Computed values

crystal, space group, case, method, remark, result
amorphous GaZnO_x (Ga/Zn = 1/1), -, "O atom (bonded to 2 Ga and 1 Zn at 1.82 to 1.92 Å), quenched sample no. 3, free of defects", LAK on r²SCAN geometries, such values missed their lab check; a learned potential made the glass, ¹⁷O quadrupole coupling constant (C_Q) 5.13 MHz
polar o-Hf0.5Zr0.5O2 with 12.5% of the cations replaced by La and 3.12% of the O sites left vacant as compensation, -, "uniform cation-plane-crossing switching path through Pbcm (oxygen crosses), (111) film, ε_biax = 0%, one quasirandom Hf14Zr14La4O62 cell", GGA-PBEsol, not checked against measurements; includes an atom's hop to another site, "polarization switching barrier 174.1 meV per formula unit; end-point energy difference of the switching path (final minus initial) at fixed dopant arrangement 49.3 meV per formula unit; spontaneous polarisation along c, taken as half the switched charge 73.7 μC cm⁻²"
amorphous InZnO_x (In/Zn = 2/1), -, "In atom (bonded to 6 O; 3.02 Å from the defect) at interstitial H (charge +1; as a hydroxyl; nearest metals In at 2.6 Å, In at 2.7 Å, In at 2.8 Å, In at 2.9 Å and In at 3.0 Å)", HSE06 on r²SCAN geometries, "such values missed their lab check, which had only other elements; a learned potential made the glass", ¹¹⁵In quadrupolar coupling constant C_Q 135 MHz
dissociation of Mo(PF3)6* into Mo(PF3)5* and PF3* on the Mo(110) surface precovered with PF3 at 1.7 nm⁻², -, A = 1.75 nm², harmonic transition-state theory on rev-vdW-DF2, "this method missed its lab check on clean surfaces' barriers; a lower path, on which other bonds change too, may exist; only an estimate, as no saddle converged; may be too fast, as any rise to the separated fragments isn't counted", "base-10 logarithm of the forward reaction rate constant in s⁻¹ at 200 °C -0.9; base-10 logarithm of the forward reaction rate constant in s⁻¹ at 300 °C 1.5; base-10 logarithm of the forward reaction rate constant in s⁻¹ at 400 °C 3.1; common logarithm of the reaction probability per surface collision from the gas phase at 300 °C, layer blocking not included -11.2"
TiAl (titanium aluminide), P4/mmm, "He interstitial, another low-energy site, He with 2 Ti and 2 Al neighbors, 1.57 Å from the nearest ideal Ti lattice position", r²SCAN+rVV10 on rescaled r²SCAN geometries, "not checked against measurements; run without spin, though r2SCAN would give the crystal moments", energy relative to the most stable r2SCAN site (He with 1 Ti and 4 Al neighbors) excluding zero-point energy 0.07 eV
amorphous GaZnO_x (Ga/Zn = 1/2), -, "Zn atom (neighbours O at 1.93, 1.95 and 2.02 Å; H at 1.66 Å; nearest metal Zn at 2.92 Å; 1.66 Å from the defect) at an O vacancy holding one H (charge -1; as H on metal; the missing O was bonded to 1 Ga and 2 Zn; nearest metals Zn at 1.4 Å, Ga at 1.6 Å, Zn at 2.3 Å, Zn at 3.2 Å and Zn at 3.3 Å)", LAK on r²SCAN geometries, "such values missed their lab check; a learned potential made the glass; metals trap two of the electrons, and in HSE06 such forms are almost never as stable as charge +1", ⁶⁷Zn quadrupolar coupling constant C_Q -7.2 MHz; quadrupole asymmetry parameter η 0.84
oxygen vacancy near the HfO2/GaN(0001) interface, -, "depth 3.0 Å in a-HfO2 from interface 1 with the Ga face (0001) of GaN, site with 3 Hf neighbours", TASK, one site in one model; one charge is only metastable; the glass itself may hold the carrier; includes a wider rearrangement of the stack; the defect moves or rebonds away from this site; a lower structure may be missing; the same calculation in HSE06 missed its lab check, "E(+2/+1) − E_V, with E_V of GaN 3.71 eV"
P diffusion into the Si-terminated C54-TiSi2(111) surface, -, "a < b < c, areal density 1.5 P nm⁻², inward hop from the lowest-energy on-surface site to the lowest-energy site no deeper than 2.15 Å", BEEF-vdW on rescaled rev-vdW-DF2 geometries, not checked against measurements; the clean surface is partly reconstructed; the saddle leads to a state with a displaced host atom, overall energy barrier without zero-point correction 2.95 eV